Computed values

Q: What does DFT-r2SCAN give for Na2LiTaNb2O6 [R3m]?
A: The formation energy is -2.49 eV/atom.

Task: estimate the DFT-r2SCAN result for Si7C [#215].
Answer: formation energy 0.19 eV/atom

Task: estimate the DFT-HSE06 result for GaNbO4 [I41md].
Answer: formation energy -2.37 eV/atom

Q: What does DFT-r2SCAN give for SnTm2S5 [#44]?
A: The formation energy is -1.66 eV/atom.

Task: estimate the DFT-r2SCAN result for Zn2Ni [#62].
Answer: formation energy -0.19 eV/atom

Q: What does r2SCAN+D4 give for Li2S [P63/mmc]?
A: The formation energy is -1.33 eV/atom.
In the lab, Li2S (Fm-3m) shows a formation enthalpy of -441.4 kJ/mol (298.15 K).

Q: What does DFT-PBEsol give for Tm3O4F [#166]?
A: The formation energy is -3.80 eV/atom.

Task: estimate the DFT-HSE06 result for AlZnLaP2O [#31].
Answer: formation energy -1.54 eV/atom